HfWO5 [Pm] was studied in r2SCAN, where its volume equals 13.6 Å^3/atom.
LiVRhTl [F-43m] was studied in sX-LDA, where its volume equals 14.6 Å^3/atom.
CsRb3P2Br10 [Pmm2] (at 1.5 GPa) was studied in r2SCAN+D3(BJ), where its volume equals 32.4 Å^3/atom.
Within PET-OMat-S+D3(BJ) (machine-learned potential), Hg3S2Se [P6_3mc] (+1% biaxial strain in the (0001) plane) is found to have a volume of 27.4 Å^3/atom.